formula & system & functional & remark & result \\
\hline
an adlayer of CO on Ru/Si-terminated CsCl-type RuSi(110) & 0.97 nm² cell & r2SCAN+rVV10//rev-vdW-DF2 & not checked against measurements & mean adsorption energy per adsorbate (negative if bound) (1.0 per nm²) -1.87 eV; mean adsorption energy per adsorbate (negative if bound) (4.1 per nm²) -1.80 eV; mean adsorption energy per adsorbate (negative if bound) (6.2 per nm²) -1.73 eV; mean adsorption energy per adsorbate (negative if bound) (8.2 per nm²) -1.67 eV; mean adsorption energy per adsorbate (negative if bound) (9.3 per nm²) -1.49 eV; mean adsorption energy per adsorbate (negative if bound) (10.3 per nm²) -1.34 eV \\
N-terminated ε-TaN(10$\bar{1}$1) with an adsorbed layer of CH$_{3}$ & A = 1.12 nm² & r2SCAN+rVV10//rev-vdW-DF2 & not checked against measurements; at best metastable in rev-vdW-DF2; a forced packing, past saturation & mean adsorption energy per adsorbate (negative if bound) (14.3 per nm²) -0.80 eV \\
adlayer of C$_{2}$H$_{4}$ on Si-terminated IrSi(011) (axes b < a < c) & A = 1.57 nm² & RPBE//rev-vdW-DF2 & not checked against measurements; a forced packing, past saturation; lies above a mixture of thinner and denser layers in rev-vdW-DF2 & mean adsorption energy per adsorbate (negative if bound) (5.7 per nm²) -0.17 eV \\
PF$_{3}$ adsorbed on Al/Ir-terminated IrAl(110) & A = 1.02 nm² & RPBE//rev-vdW-DF2 & not checked against measurements & mean adsorption energy per adsorbate (negative if bound) (1.0 per nm²) -1.43 eV; mean adsorption energy per adsorbate (negative if bound) (2.0 per nm²) -1.41 eV; mean adsorption energy per adsorbate (negative if bound) (2.9 per nm²) -1.37 eV; mean adsorption energy per adsorbate (negative if bound) (3.9 per nm²) -1.33 eV; mean adsorption energy per adsorbate (negative if bound) (4.9 per nm²) -0.95 eV; mean adsorption energy per adsorbate (negative if bound) (5.9 per nm²) -0.54 eV \\
molecularly adsorbed 1,3-cyclohexadiene on Ru (10$\bar{1}$1) & 1.59 nm² cell, chd: 1,3-cyclohexadiene & r2SCAN+rVV10//rev-vdW-DF2 & not checked against measurements & mean adsorption energy per adsorbate (negative if bound) (1.3 per nm²) -3.15 eV; mean adsorption energy per adsorbate (negative if bound) (1.9 per nm²) -3.07 eV; mean adsorption energy per adsorbate (negative if bound) (3.8 per nm²) -2.10 eV \\
an adlayer of PhMe on Mo(110) & 1.75 nm² cell & optB88-vdW//rev-vdW-DF2 & not checked against measurements; a forced packing, past saturation & mean adsorption energy per adsorbate (negative if bound) (2.9 per nm²) -1.69 eV \\
an adlayer of PF3 on Al/Ru-terminated RuAl(110) & 1.01 nm² cell & RPBE//rev-vdW-DF2 & not checked against measurements & mean adsorption energy per adsorbate (negative if bound) (1.0 per nm²) -1.50 eV; mean adsorption energy per adsorbate (negative if bound) (2.0 per nm²) -1.52 eV; mean adsorption energy per adsorbate (negative if bound) (3.0 per nm²) -1.48 eV; mean adsorption energy per adsorbate (negative if bound) (3.9 per nm²) -1.42 eV; mean adsorption energy per adsorbate (negative if bound) (4.9 per nm²) -1.19 eV; mean adsorption energy per adsorbate (negative if bound) (5.9 per nm²) -0.79 eV \\
NO adsorbed on N/Ti-terminated TiN(100) & A = 1.07 nm² & rev-vdW-DF2 & not checked against measurements & mean adsorption energy per adsorbate (negative if bound) (16.8 per nm²) -1.28 eV \\
Si-terminated NbSi$_{2}$(10$\bar{1}$2) with an adlayer of NH$_{3}$ & A = 1.53 nm² & rev-vdW-DF2 & not checked against measurements & mean adsorption energy per adsorbate (negative if bound) (0.7 per nm²) -0.90 eV \\
CO adsorbed on Co/Si-terminated CoSi(100) & A = 1.17 nm² & RPBE//rev-vdW-DF2 & not checked against measurements; at best metastable in rev-vdW-DF2; a forced packing, past saturation & mean adsorption energy per adsorbate (negative if bound) (14.5 per nm²) -0.11 eV \\
CH$_{3}$-covered Si-terminated tetragonal MoSi$_{2}$(112) & A = 1.24 nm² & RPBE//rev-vdW-DF2 & not checked against measurements & mean adsorption energy per adsorbate (negative if bound) (0.8 per nm²) -2.48 eV; mean adsorption energy per adsorbate (negative if bound) (3.2 per nm²) -2.39 eV; mean adsorption energy per adsorbate (negative if bound) (4.8 per nm²) -2.31 eV \\
NH$_{3}$ adsorbed on Ni/Si-terminated NiSi(111) & A = 1.16 nm² & rev-vdW-DF2 & not checked against measurements & mean adsorption energy per adsorbate (negative if bound) (0.9 per nm²) -1.17 eV \\
an adlayer of CO on Si-terminated CoSi2(111) & 1.12 nm² cell & rev-vdW-DF2 & not checked against measurements & mean adsorption energy per adsorbate (negative if bound) (0.9 per nm²) -1.53 eV; mean adsorption energy per adsorbate (negative if bound) (3.6 per nm²) -1.34 eV; mean adsorption energy per adsorbate (negative if bound) (5.4 per nm²) -1.18 eV; mean adsorption energy per adsorbate (negative if bound) (8.1 per nm²) -0.94 eV; mean adsorption energy per adsorbate (negative if bound) (9.9 per nm²) -0.84 eV; mean adsorption energy per adsorbate (negative if bound) (11.7 per nm²) -0.77 eV \\
an adlayer of CH3 on Si/Ti-terminated C54-TiSi2(131) (axes a < b < c) & 1.11 nm² cell & optB88-vdW//rev-vdW-DF2 & not checked against measurements; the surface itself rearranges & mean adsorption energy per adsorbate (negative if bound) (10.0 per nm²) -1.93 eV; mean adsorption energy per adsorbate (negative if bound) (10.9 per nm²) -1.78 eV \\
PF$_{3}$(ads) on Ni(111) & A = 0.85 nm² & rev-vdW-DF2 & not checked against measurements; at best metastable in rev-vdW-DF2; a forced packing, past saturation & mean adsorption energy per adsorbate (negative if bound) (7.1 per nm²) -0.23 eV \\
CH$_{3}$ overlayer on ZrSi$_{2}$(021) (Si termination, c < a < b) & A = 0.92 nm² & RPBE//rev-vdW-DF2 & not checked against measurements; the surface itself rearranges & mean adsorption energy per adsorbate (negative if bound) (8.7 per nm²) -1.57 eV \\
CO-covered Si-terminated tetragonal WSi$_{2}$(112) & A = 1.24 nm² & optB88-vdW//rev-vdW-DF2 & not checked against measurements; the surface itself rearranges; at best metastable in rev-vdW-DF2 & mean adsorption energy per adsorbate (negative if bound) (8.0 per nm²) -0.78 eV; mean adsorption energy per adsorbate (negative if bound) (12.1 per nm²) -0.58 eV \\
cod adlayer on Pt(111) & 1.69 nm² cell, cod: 1,5-cyclooctadiene & rev-vdW-DF2 & not checked against measurements; a forced packing, past saturation & mean adsorption energy per adsorbate (negative if bound) (3.5 per nm²) -1.47 eV; mean adsorption energy per adsorbate (negative if bound) (4.1 per nm²) -0.79 eV \\
CO(ads) on Co(0001) & A = 0.85 nm² & optB88-vdW//rev-vdW-DF2 & not checked against measurements; the surface itself rearranges; a forced packing, past saturation & mean adsorption energy per adsorbate (negative if bound) (16.5 per nm²) -1.01 eV \\
NH$_{3}$ adsorbed on Al/Sc-terminated Al$_{3}$Sc(111) & A = 1.16 nm² & rev-vdW-DF2 & not checked against measurements; at best metastable in rev-vdW-DF2; a forced packing, past saturation & mean adsorption energy per adsorbate (negative if bound) (6.0 per nm²) -0.48 eV \\
molecularly adsorbed 1,3-cyclohexadiene on Ir (211) & 1.09 nm² cell, chd: 1,3-cyclohexadiene & optB88-vdW//rev-vdW-DF2 & not checked against measurements; a forced packing, past saturation & mean adsorption energy per adsorbate (negative if bound) (3.7 per nm²) -1.69 eV \\
Al-terminated Al$_{3}$Ti(110) with an adlayer of N(CH$_{3}$)$_{3}$ & A = 1.4 nm² & RPBE//rev-vdW-DF2 & not checked against measurements; at best metastable in rev-vdW-DF2 & mean adsorption energy per adsorbate (negative if bound) (2.9 per nm²) 0.14 eV \\
adlayer of iPr-dad on Ni-terminated δ-Ni2Si(100) (axes b < a < c) & 1.57 nm² cell, iPr-dad: 1,4-diisopropyl-1,4-diazabutadiene & r2SCAN+rVV10//rev-vdW-DF2 & not checked against measurements & mean adsorption energy per adsorbate (negative if bound) (0.6 per nm²) -3.12 eV; mean adsorption energy per adsorbate (negative if bound) (1.3 per nm²) -3.07 eV; mean adsorption energy per adsorbate (negative if bound) (2.5 per nm²) -1.73 eV \\
cod adlayer on Rh(211) & 1.07 nm² cell, cod: 1,5-cyclooctadiene & optB88-vdW//rev-vdW-DF2 & not checked against measurements; a forced packing, past saturation & mean adsorption energy per adsorbate (negative if bound) (3.7 per nm²) -1.00 eV \\